Calculated properties

With r²SCAN, we obtain for trigonal Ge2Ni9Ti (P-3m1) a formation energy of -0.30 eV per atom.

Calculations on RbHoSe2(10-14) [R-3m]/Si2N2O(100) [Cmc2_1] with r2SCAN+rVV10 with HSE06 band edges (remark: 4f levels left out) yield a valence offset (film less substrate) of 2.61 eV and a conduction offset (film less substrate) of -1.47 eV.

With r2SCAN+rVV10 with HSE06 band edges, we obtain for CdCl2(0001) [R-3m]/SnS2(0001) [P-3m1] a valence offset (film less substrate) of -1.57 eV and a conduction offset (film less substrate) of 1.00 eV.

Calculations on In0.625Al0.1875Ga0.1875As/In0.3125Al0.6875As0.875P0.125 on InP(001) with HSE06+SOC yield a hole barrier from the first layer into the second of 0.226 eV and a calculated first layer's gap of 0.856 eV.